According to DFT (r2SCAN), the 12 non-hydroxyl O atoms (those within 4 Å of the defect) at interstitial H (charge -1; as a hydroxyl; nearest metals Zn at 2.4 Å, Ga at 2.4 Å, Zn at 2.5 Å, In at 2.7 Å and In at 2.8 Å) in amorphous InGaZnO4 (remark: not checked against measurements; a learned potential made the glass; metals trap two of the electrons, and in HSE06 such forms are almost never as stable as charge +1; without the cell's charged background, about 0.2 eV higher per unit of positive charge) has a mean initial-state ΔEB(O 1s) relative to the same atoms with no defect of -0.04 eV.